Computed values

crystal & case & functional & remark & shortest interfacial O-Ga bond, adsorbate O to substrate Ga [Å] & shortest interfacial C-O bond, adsorbate C to substrate O [Å] & d_min(H···O) for O-H···O hydrogen bonds donated by the surface [Å] & largest change in d(C–O) from the free to the adsorbed molecule [Å] \\
\hline
CO2 adsorbed on amorphous InGaZnO4 with 6.9 OH per nm² & coverage 0.86 per nm², intact & r²SCAN+rVV10 & one small patch, and a learned potential made the glass; the surface is metastable, as it has a lower form; at best metastable, as a reacted form is lower in r2SCAN+rVV10; a bond of the surface opens & 1.88 & 1.38 & 1.78 & 0.144 \\